DFT results

[CCSD(T)//ωB97X-D3(BJ)] gaseous TiF3Cl, name: chlorotrifluorotitanium: ionization energy without geometry relaxation = 12.71 eV
[PBE0-D3(BJ)//ωB97X-D3(BJ)] gaseous HfCl3(NiPr2), name: trichloro(diisopropylamido)hafnium (remark: not checked against measurements): ionization energy without geometry relaxation = 8.54 eV, adiabatic ionization energy (AIE) = 8.07 eV, electron affinity (adiabatic) = 0.60 eV, vertical detachment energy (VDE) of the anion = 1.57 eV
[CCSD(T)//ωB97X-D3(BJ)] gaseous AlH(NEt2), name: (diethylamido)hydridoaluminium (remark: not checked against measurements): ionization energy without geometry relaxation = 7.23 eV, adiabatic ionization energy (AIE) = 6.10 eV, electron affinity at the fixed neutral geometry = 0.63 eV, electron affinity (adiabatic) = 1.15 eV, vertical detachment energy (VDE) of the anion = 1.41 eV
[PBE0-D3(BJ)//ωB97X-D3(BJ)] gaseous Hacac, name: acetylacetone (enol): ionization energy without geometry relaxation = 9.00 eV, adiabatic ionization energy (AIE) = 8.61 eV